SiCl2 on Ir(111) / detailed balance with unit sticking on r2SCAN+rVV10//rev-vdW-DF2 (remark: the same calculation in rev-vdW-DF2 missed its lab check on binding energies) / log10 k_des(200 °C) in s⁻¹: -26.4 / log10 k_des(300 °C) in s⁻¹: -18.8 / log10 k_des(400 °C) in s⁻¹: -13.5
cyclo-C(CH3)CH2CH2CH2CH2CH adsorbed on Mo(110) / detailed balance with unit sticking on optB88-vdW//rev-vdW-DF2 (remark: the same calculation in rev-vdW-DF2 missed its lab check on binding energies) / log10 k_des(200 °C) in s⁻¹: 2.8 / log10 k_des(300 °C) in s⁻¹: 5.5 / log10 k_des(400 °C) in s⁻¹: 7.4
H2O/CoSi2(110) with mixed Co/Si termination / detailed balance with unit sticking on r2SCAN+rVV10//rev-vdW-DF2 (remark: the same calculation in rev-vdW-DF2 missed its lab check on binding energies) / log10 k_des(200 °C) in s⁻¹: 8.8 / log10 k_des(300 °C) in s⁻¹: 9.7 / log10 k_des(400 °C) in s⁻¹: 10.4
O3 on Cu(111) / detailed balance with unit sticking on rev-vdW-DF2 (remark: this method missed its lab check on binding energies; some starts fell apart, so it may be short-lived) / log10 k_des(200 °C) in s⁻¹: -8.5 / log10 k_des(300 °C) in s⁻¹: -4.1 / log10 k_des(400 °C) in s⁻¹: -1.1
CH2NH adsorption on Ni-terminated δ-Ni2Si(100), axes ordered b < a < c / detailed balance with unit sticking on RPBE//rev-vdW-DF2 (remark: the same calculation in rev-vdW-DF2 missed its lab check on binding energies) / log10 k_des(200 °C) in s⁻¹: 9.9 / log10 k_des(300 °C) in s⁻¹: 11.2 / log10 k_des(400 °C) in s⁻¹: 12.1
RhCl(PF3)2 adsorbed on Al/Rh-terminated RhAl(110) / detailed balance with unit sticking on rev-vdW-DF2 (remark: this method missed its lab check on binding energies; some starts fell apart, so it may be short-lived) / log10 k_des(200 °C) in s⁻¹: -14.4 / log10 k_des(300 °C) in s⁻¹: -8.8 / log10 k_des(400 °C) in s⁻¹: -5.0
NH3 adsorbed on Al-terminated Al3Ta(110) / detailed balance with unit sticking on rev-vdW-DF2 (remark: this method missed its lab check on binding energies) / log10 k_des(200 °C) in s⁻¹: 6.7 / log10 k_des(300 °C) in s⁻¹: 8.0 / log10 k_des(400 °C) in s⁻¹: 9.0
RhF6 on Rh(111) / detailed balance with unit sticking on optB88-vdW//rev-vdW-DF2 (remark: the same calculation in rev-vdW-DF2 missed its lab check on binding energies) / log10 k_des(200 °C) in s⁻¹: -29.3 / log10 k_des(300 °C) in s⁻¹: -21.5 / log10 k_des(400 °C) in s⁻¹: -16.0